Simulation summary

[r²SCAN+rVV10] Pm2PrTl3Te6 (C2/m): volume = 36 Å³ per atom
[r²SCAN+rVV10] FrICl6 (R-3m): volume = 32 Å³ per atom
[r2SCAN meta-GGA] Ga2Pd3Sc2 (C2/m): volume = 17 Å³ per atom
[r2SCAN meta-GGA] CdEuP2O7 (P-1): volume = 13 Å³ per atom